r2SCAN+rVV10 predicts that polar orthorhombic (Pca21) Hf0.5Zr0.5O2 with C on 6.25% of the cation sites (stress-free, one quasi-random Hf15Zr15C2O64 cell) has an average Bader charge per C atom of 2.36 e, an average Bader charge per Hf atom of 2.73 e, an average Bader charge per Zr atom of 2.69 e and an average Bader charge per O atom of -1.34 e.